DFT results

## ordered PtSe₀.₂₅S₁.₇₅, neutral platinum vacancy (next to 6 S) in a sheet, 36 atoms/cell
BLYP results
remark: doubtful
E_vac − E_CBM: 5.6 eV

## SnGeSe4 (C2/m), sheet, 2 layers
PBE+D3(BJ) results
E_vac − E_CBM: 5.6 eV

## In4GaSb5 (I-4m2), (100) surface, 9.3 Å film
hybrid DFT (HSE06) results
E_vac − E_CBM: 3.7 eV

## SnGeBi4Se4Te4, sheet
DFT-LDA results
remark: doubtful
E_vac − E_CBM: 5.0 eV

## BeCdZnSe3 (P3m1), (11-20) surface, 5.9 Å film
DFT (r2SCAN) results
E_vac − E_CBM: 3.6 eV

## 4H-zinc monosulfide, (11-20)-oriented surface, t_film = 7.6 Å
DFT (r2SCAN) results
E_vac − E_CBM: 3.2 eV
observed: ZnS (cubic, F-43m): electron affinity = 3.9 eV (298 K)

## SSeSn (C2/m), free-standing 2D crystal, 3 monolayers
PBE0@PBE results
E_vac − E_CBM: 4.7 eV

## AsGa₃P₂ (P3m1), (11-20)-oriented surface, t_film = 3.9 Å
WC results
E_vac − E_CBM: 3.8 eV

## corundum-type diindium trioxide, (0001)-oriented surface, t_film = 4.9 Å
revPBE+D3(BJ) results
E_vac − E_CBM: 4.1 eV
observed: In2O3 (Ia-3): electron affinity = 4.3 eV

## GeSiO4 (P21/c), (010) surface, 6.5 Å film
HSE06@PBE results
E_vac − E_CBM: 5.0 eV

## wurtzite HgTe (P63mc), (10-10) surface, 4.0 Å film
revPBE results
E_vac − E_CBM: 3.9 eV
observed: HgTe (F-43m): electron affinity = 5.5 eV

## zinc monoselenide, thin film exposing the (110) face, about 12 Å thick, with oxygen in place of the outermost selenium
DFT (PBEsol) results
E_vac − E_CBM: 4.8 eV